- cubic CaO(100) covered by cubic ZrC(100), lattice match 2: r²SCAN+rVV10 shortest distance across the interface 2.25 angstrom, dipole-induced potential shift at the interface 1.41 eV
- cubic CaS(100) covered by tetragonal Hf₂Si(211), lattice match 2: r²SCAN+rVV10 shortest distance across the interface 2.61 angstrom, dipole-induced potential shift at the interface 1.91 eV
- monoclinic HfO₂(101̄) covered by hexagonal Zr(101̄0): r²SCAN+rVV10 shortest distance across the interface 2.14 angstrom, dipole-induced potential shift at the interface 0.980 eV
- cubic antiperovskite Sr₃BiN(100) covered by tetragonal Nb₃Si(100): r²SCAN+rVV10 shortest distance across the interface 1.88 angstrom, dipole-induced potential shift at the interface 2.06 eV